{"compound": "cubic Cu", "space_group": "Fm-3m", "system": "pair of substitutional W and P atoms on the Cu sublattice, 108-site supercell, pair separation 3.62 Å, lattice-site separation 3.57 Å, 4 common host neighbors", "method": "r2SCAN meta-GGA", "change in the relaxation volume on pairing [Å³]": 0.4, "largest displacement of a host atom [Å]": 0.05, "Bader charge of W [e]": 0.54, "shortest W-Cu distance [Å]": 2.55, "displacement of W off the lattice site [Å]": 0.03, "Bader charge of P [e]": -0.53}
{"compound": "cubic Al", "space_group": "Fm-3m", "system": "N-O interstitial pair, 108-site cell, pair separation 2.44 Å, 2 common host neighbours, N with 4 and O with 4 Al neighbours", "method": "r2SCAN meta-GGA", "change in the relaxation volume on pairing [Å³]": 1.3, "largest displacement of a host atom [Å]": 0.21, "Bader charge of N [e]": -2.44, "shortest N-Al distance [Å]": 1.82, "Bader charge of O [e]": -1.84, "shortest O-Al distance [Å]": 1.81}